Computed values

[MACE-MPA-0 (machine-learned potential)] monoclinic OsSc₂LiO₆ (No. 14): mean atomic volume = 11 Å³/atom
[r2SCAN] monoclinic Hf₄Zn₃MgN₈ (No. 5): mean atomic volume = 14 Å³/atom